DFT results

Compound  Space group  Case  Theory  Remark  Defect formation enthalpy ΔH_f [eV]
La₁₂AgAl₃  P4/mmm, No. 123  neutral vacancy on the lanthanum sublattice (V_{La}) (site 2 of 5), supercell size: 32 atoms, reference: pure elements  r²SCAN  doubtful: the cell's symmetry or starting geometry may have kept it from a lower structure  1.20
ordered CaPt₂Ga₁.₅Al₀.₅  P-4m2, No. 115  neutral calcium interstitial (Caᵢ), supercell size: 30 atoms, reference: pure elements  HSE  doubtful: it includes the strain energy of another functional's geometry  3.30
Sr₂Pd₄GeAs₃  P-4m2, No. 115  neutral vacancy on the palladium sublattice (V_{Pd}) (site 3 of 3), supercell size: 30 atoms, reference: pure elements  r²SCAN+rVV10  doubtful: it includes the strain energy of another functional's geometry  1.44
CaPtAs  P-6m2, No. 187  neutral vacancy on the calcium sublattice (V_{Ca}) (site 2 of 2), supercell size: 36 atoms, reference: pure elements  PET-OMAD-S (machine-learned potential)  -  3.90
ordered ZnS₀.₅Se₀.₂₅Te₀.₂₅  I-4, No. 82  neutral sulfur on the selenium site (S_{Se}), supercell size: 32 atoms, reference: pure elements  r²SCAN+SOC  doubtful: it includes the strain energy of another functional's geometry  -0.19
YAgCuIn  F-43m, No. 216  neutral copper on the silver site (Cu_{Ag}), supercell size: 32 atoms, reference: pure elements  OFR2  doubtful: it includes the strain energy of another functional's geometry  0.11
Hf₃NbV₈  Cm, No. 8  neutral interstitial hydrogen atom (Hᵢ), supercell size: 36 atoms, reference: pure elements  BEEF-vdW  doubtful: it includes the strain energy of another functional's geometry  -0.50
Rb₂AgCl₇  C2/m, No. 12  neutral vacancy on the silver sublattice (V_{Ag}), supercell size: 40 atoms, reference: pure elements  GGA-PBEsol  -  2.03
ordered Ga₀.₂Al₀.₈P₀.₄Sb₀.₆  Imm2, No. 44  neutral gallium on the aluminum site (Ga_{Al}) (next to 1 P and 3 Sb), supercell size: 30 atoms, reference: pure elements  SCAN+rVV10  doubtful: it includes the strain energy of another functional's geometry  0.23
Hf2Ti4In3  C2/m  neutral Hf-on-Ti antisite (next to 1 Hf, 6 In and 5 Ti), 27-atom cell, from the pure elements  MS-B86bl  doubtful: it includes the strain energy of another functional's geometry  0.00
La₂Pd₃IrSn₄  P-4m2, No. 115  neutral vacancy on the lanthanum sublattice (V_{La}), supercell size: 30 atoms, reference: pure elements  N12  doubtful: it includes the strain energy of another functional's geometry  4.33
NiCu₇  P2/m, No. 10  neutral vacancy on the copper sublattice (V_{Cu}) (site 3 of 5), Ni-rich limit, 32-atom supercell  optB86b-vdW  doubtful: it includes the strain energy of another functional's geometry  1.38
LaIrSbO  P4/nmm, No. 129  neutral iridium on the lanthanum site (Ir_{La}), supercell size: 32 atoms, reference: pure elements  r²SCAN-L  doubtful: it includes the strain energy of another functional's geometry  6.66
ScNbCo₄  F-43m, No. 216  neutral vacancy on the scandium sublattice (V_{Sc}), supercell size: 24 atoms, reference: pure elements  GGA-PBEsol  -  2.62
ordered ZrPdCuGa₀.₅Al₀.₅  P-4m2, No. 115  neutral palladium on the gallium site (Pd_{Ga}), supercell size: 32 atoms, reference: pure elements  GGA-PBEsol  -  0.52
SrLaIr  P3m1, No. 156  neutral lanthanum on the iridium site (La_{Ir}), supercell size: 27 atoms, reference: pure elements  GAM  doubtful: it includes the strain energy of another functional's geometry  1.59